{"formula": "Cu3Al", "sg": "Pmmn", "case": "-3% biaxial strain in the (001) plane", "xc": "rSCAN", "density of states within about 0.2 eV of the Fermi energy [states/eV per atom]": 0.270}
{"formula": "LiPd4AgAl2", "sg": "R-3m", "xc": "DFT-PBE", "density of states within about 0.2 eV of the Fermi energy [states/eV per atom]": 0.390}
{"formula": "CoNi2Sn6", "sg": "I4/mmm", "case": "-2.4% biaxial strain in the (001) plane, other dimensions held", "xc": "TPSS", "density of states within about 0.2 eV of the Fermi energy [states/eV per atom]": 0.356}
{"formula": "ZrAg", "sg": "R-3m", "xc": "DFT-PBEsol", "density of states within about 0.2 eV of the Fermi energy [states/eV per atom]": 1.025, "Fermi velocity averaged over the Fermi surface [10⁵ m/s]": 4.067, "relative energy vs. the P4/nmm polymorph [meV per atom]": 215.9}
{"formula": "SrGa2H2", "sg": "P-3m1", "xc": "DFT-PBEsol", "density of states within about 0.2 eV of the Fermi energy [states/eV per atom]": 0.048, "free-carrier plasma energy averaged over all directions [eV]": 1.738, "direction-averaged ρλ [10⁻¹⁶ Ω m²]": 102.8, "product of resistivity and electron mean free path in the ab plane [10⁻¹⁶ Ω m²]": 100.6}
{"formula": "IrNi3Ge2Si2", "sg": "Pm", "case": "+4.5% biaxial strain in the (100) plane, other dimensions held", "xc": "DFT-PBEsol", "density of states within about 0.2 eV of the Fermi energy [states/eV per atom]": 0.373, "E_strained − E_unstrained [meV per atom]": 54.09, "⟨σ∥⟩ (tension positive) [GPa]": 13.10}
{"formula": "Zr6Al2CO", "sg": "C2/m", "case": "+2.4% biaxial strain in the (001) plane, other dimensions held", "xc": "DFT (LDA)", "density of states within about 0.2 eV of the Fermi energy [states/eV per atom]": 0.638, "E_strained − E_unstrained [meV per atom]": 19.24, "⟨σ∥⟩ (tension positive) [GPa]": 7.226}
{"formula": "PbCrTe3", "case": "sheet", "xc": "DFT-PBE", "density of states within about 0.2 eV of the Fermi energy [states/eV per atom]": 0.427, "spin polarisation near the Fermi level [%]": 0.54, "maximum atom-resolved spin moment [Bohr magnetons]": 2.898}
{"formula": "BaSrTiRuO6", "sg": "P4mm", "case": "-1.5% biaxial strain in the (110) plane", "xc": "DFT-PBE", "density of states within about 0.2 eV of the Fermi energy [states/eV per atom]": 0.384, "E_strained − E_unstrained [meV per atom]": 6.341, "⟨σ∥⟩ (tension positive) [GPa]": -5.181}
{"formula": "W3Ge2Si4", "sg": "Cm", "xc": "DFT-PBE", "density of states within about 0.2 eV of the Fermi energy [states/eV per atom]": 0.145}
{"formula": "B2 CaTl", "xc": "DFT (LDA)", "density of states within about 0.2 eV of the Fermi energy [states/eV per atom]": 0.471, "Fermi velocity averaged over the Fermi surface [10⁵ m/s]": 9.106}
{"formula": "orthorhombic Ag3Sn", "case": "+1.6% uniaxial strain along [001]", "xc": "r2SCAN+rVV10", "density of states within about 0.2 eV of the Fermi energy [states/eV per atom]": 0.288}
{"formula": "MgMnO3", "sg": "Pm-3m", "xc": "DFT-PBE", "remark": "doubtful", "density of states within about 0.2 eV of the Fermi energy [states/eV per atom]": 0.169, "spin polarisation near the Fermi level [%]": 94.25}
{"formula": "HfSnS2Te2", "case": "sheet, +3% uniaxial strain in its plane, at right angles to a shortest lattice vector, other dimensions held", "xc": "DFT-PBE", "density of states within about 0.2 eV of the Fermi energy [states/eV per atom]": 0.260}
{"formula": "TiNbN2", "sg": "P-6m2", "case": "on the lattice of HfNbN2", "xc": "DFT-PBEsol", "density of states within about 0.2 eV of the Fermi energy [states/eV per atom]": 0.521, "Fermi velocity averaged over the Fermi surface [10⁵ m/s]": 3.261}
{"formula": "Fe2CoCu", "sg": "P2/m", "case": "on the lattice of Fe2CoPd", "xc": "DFT-PBE", "density of states within about 0.2 eV of the Fermi energy [states/eV per atom]": 0.949, "Fermi velocity averaged over the Fermi surface [10⁵ m/s]": 2.812, "spin polarisation near the Fermi level [%]": -62.21, "maximum atom-resolved spin moment [Bohr magnetons]": 2.689}
{"formula": "ε-Ti2N", "xc": "DFT (LDA)", "density of states within about 0.2 eV of the Fermi energy [states/eV per atom]": 0.474}
{"formula": "Ti2PbC", "sg": "P6_3/mmc", "case": "+1.5% biaxial strain in the (0001) plane", "xc": "DFT-PBE", "density of states within about 0.2 eV of the Fermi energy [states/eV per atom]": 0.561}
{"formula": "V2S5", "sg": "P2/m", "case": "at 1.5 GPa", "xc": "DFT (LDA)", "density of states within about 0.2 eV of the Fermi energy [states/eV per atom]": 0.598, "spin polarisation near the Fermi level [%]": 17.40, "maximum atom-resolved spin moment [Bohr magnetons]": 0.471}
{"formula": "Hf2ZrC2N", "sg": "P3m1", "case": "+2.4% biaxial strain in the (0001) plane, other dimensions held", "xc": "RPBE", "density of states within about 0.2 eV of the Fermi energy [states/eV per atom]": 0.176}
{"formula": "Pd3Ni3GeSi2", "sg": "Pm", "case": "-1.5% uniaxial strain along [100]", "xc": "DFT (LDA)", "density of states within about 0.2 eV of the Fermi energy [states/eV per atom]": 0.251}
{"formula": "TaW2N3", "sg": "I4/mmm", "case": "on the lattice of TaNb2N3", "xc": "DFT-PBEsol", "density of states within about 0.2 eV of the Fermi energy [states/eV per atom]": 0.556}
{"formula": "HfCo3B2", "sg": "P6/mmm", "xc": "LAK", "remark": "doubtful", "density of states within about 0.2 eV of the Fermi energy [states/eV per atom]": 0.346}
{"formula": "NiCu2AuSn2", "sg": "I4mm", "xc": "DFT-PBE", "density of states within about 0.2 eV of the Fermi energy [states/eV per atom]": 0.369}
{"formula": "B2 MgAu", "sg": "Pm-3m", "xc": "revPBE", "density of states within about 0.2 eV of the Fermi energy [states/eV per atom]": 0.286, "Fermi velocity averaged over the Fermi surface [10⁵ m/s]": 12.95}
{"formula": "BiSbSe4", "sg": "Cmmm", "xc": "DFT-PBEsol", "density of states within about 0.2 eV of the Fermi energy [states/eV per atom]": 0.750}
{"formula": "Mn3Co3Pt2", "sg": "P4mm", "case": "+1% biaxial strain in the (001) plane", "xc": "rVV10", "remark": "not the ground state", "density of states within about 0.2 eV of the Fermi energy [states/eV per atom]": 1.141, "spin polarisation near the Fermi level [%]": -32.61, "maximum atom-resolved spin moment [Bohr magnetons]": 3.399}
{"formula": "MoCo2", "sg": "Fd-3m", "xc": "DFT (LDA)", "density of states within about 0.2 eV of the Fermi energy [states/eV per atom]": 1.755, "spin polarisation near the Fermi level [%]": -7.50, "maximum atom-resolved spin moment [Bohr magnetons]": 0.271}
{"formula": "CdSnAs2", "sg": "R-3m", "xc": "r2SCAN+D3(BJ)", "density of states within about 0.2 eV of the Fermi energy [states/eV per atom]": 0.520, "Fermi velocity averaged over the Fermi surface [10⁵ m/s]": 7.689}
{"formula": "LiAuCu", "sg": "Imma", "xc": "DFT (LDA)", "density of states within about 0.2 eV of the Fermi energy [states/eV per atom]": 0.297}
{"formula": "Ni4N", "sg": "Pm-3m", "case": "-0.5% biaxial strain in the (110) plane", "xc": "DFT-PBEsol", "density of states within about 0.2 eV of the Fermi energy [states/eV per atom]": 1.525, "spin polarisation near the Fermi level [%]": -45.94, "maximum atom-resolved spin moment [Bohr magnetons]": 0.657, "E_strained − E_unstrained [meV per atom]": 0.625, "⟨σ∥⟩ (tension positive) [GPa]": -1.505}
{"formula": "CoIr2Si6", "sg": "P-3m1", "case": "-1% uniaxial strain along [1-100]", "xc": "optB86b-vdW", "density of states within about 0.2 eV of the Fermi energy [states/eV per atom]": 0.325, "E_strained − E_unstrained [meV per atom]": 0.580, "uniaxial stress (+ tensile, − compressive) [GPa]": -1.199}